DFT results

orthorhombic Ba₃GaN₃ [Cmcm, No. 63]
functional: DFT (r2SCAN)
magnetic moment per atom: 0.00 μB/atom

tetragonal Ba₂Cu₄ScO₃ [I4/mmm, No. 139]
functional: DFT (r2SCAN)
magnetic moment per atom: 0.00 μB/atom

hexagonal Pt₄Ga₃Ge₄ [P6₃mc, No. 186]
functional: DFT (LDA)
magnetic moment per atom: 0.00 μB/atom

trigonal Tl₂Sc₄N₃ [P3̄m1, No. 164]
functional: DFT (r2SCAN)
magnetic moment per atom: 0.00 μB/atom

hexagonal GdHS [P6̄m2, No. 187]
functional: DFT (r2SCAN)
magnetic moment per atom: 0.00 μB/atom

Sr3ThHf2N6 [C2/m]
functional: DFT (r2SCAN)
magnetic moment per atom: 0.00 μB/atom

tetragonal Cs₅Cd₄As₂Te₂I₃ [P4/mmm, No. 123]
functional: r2SCAN+rVV10
magnetic moment per atom: 0.00 μB/atom

monoclinic Cu₄CdZnGe₂O₈ [P2/c, No. 13]
functional: DFT (r2SCAN)
magnetic moment per atom: 0.00 μB/atom